First-principles data

Formula & Space group & Case & Method & Remark & Result \\
\hline
rutile SnO2 & P42/mnm & Al on Sn's site next to Al on Sn's site, in its lowest form at each charge & HSEsol & the pair may not be bound; not checked against measurements & relaxation volume in charge state -2 with the Fermi level at the valence band maximum -13.7 Å3; Ω_rel for q = -2 with EF at the conduction-band minimum -30.8 Å3; linear strain dependence of the formation energy under in-plane biaxial tension on (001), defect charge -2, Fermi level pinned at the valence band edge 149 meV/%; dE_f/dε (uniaxial stress ∥ [100], tensile ε > 0, q = -2, EF = E_VBM) 30 meV/% \\
HfZrO4 & Pc & La on Zr's site next to W on Hf's site, an ordered alloy, in its lowest form at each charge & DD-r2SCAN & not checked against measurements & V_rel (q = 0) 9.3 Å3 \\